Simulation summary

Within PET-OMAD-S (machine-learned potential), a CuAu-type LiBi(110) slab (7.1 Å thick) is found to have a surface energy of 0.47 J/m2. Within PBEsol+D3(BJ), the (100) surface of GaAl3 (P21/m) (13.3 Å film) is found to have a work function of 4.23 eV.